Computed values

DFT (r2SCAN) run on V_O–2H complex near the interface of a-SiO2 on a-InGaZnO4, a-InGaZnO4 side of interface 2, d = 2.2 Å (remark: one site in one model; shallow levels aren't counted; the passivant doesn't stay bonded at the defect; a nearby site is lower; a lower state of another sort isn't counted; includes a wider rearrangement of the stack) finished: most stable charge state over the full EF range of the a-InGaZnO4 bandgap = 4 e